DFT results

Q: What does r2SCAN meta-GGA give for orthorhombic In5La6Sb (Immm)?
A: The Fermi-level DOS projected onto La 5d orbitals (per eV per La atom) is 0.79, the Fermi-level DOS projected onto La 4f orbitals (per eV per La atom) is 0.12, the Fermi-level DOS projected onto In 5s orbitals (per eV per In atom) is 0.047, the Fermi-level DOS projected onto In 5p orbitals (per eV per In atom) is 0.42, the Fermi-level DOS projected onto Sb 5s orbitals (per eV per Sb atom) is 0.054 and the Fermi-level DOS projected onto Sb 5p orbitals (per eV per Sb atom) is 0.25.

Q: What does r2SCAN shifted to the HSE06 gap give for orthorhombic K3EuB2O6 (Pnnm)?
A: The RI (long-wavelength limit) is 1.65, the ion-clamped dielectric constant is 2.73, the real part of the complex refractive index at 589 nm is 1.71, the optical anisotropy Δn in the long-wavelength limit is 0.080, the Δn at 589 nm is 0.123 and the Abbe number V_d is 10.